Calculated properties

free-standing (100) slab of monoclinic (P21/c) HfO2 with 6 cation layers, double-sided H2O adsorption, 2 per side per 27 Å² cell by HSE06 on r2SCAN+rVV10 geometries (remark: not checked against measurements; sensitive to the arrangement of H; the k-mesh can miss a band edge) -> bulk-referenced electron affinity (average of the two surfaces) 2.28 eV
antipolar Pbca Hf0.5Zr0.5O2 (010) slab in vacuum (5 cation layers), orientation given in the axes of a 10.0 × 5.2 × 5.1 Å cell, Hf planes alternating with Zr planes, both faces clean by one-shot HSE06 on r2SCAN+rVV10 orbitals and geometries (remark: not checked against measurements; the k-mesh can miss a band edge) -> electron affinity (EA) from the bulk conduction band minimum, higher-vacuum-level face 4.14 eV, χ (bulk CBM, lower-E_vac side) 3.26 eV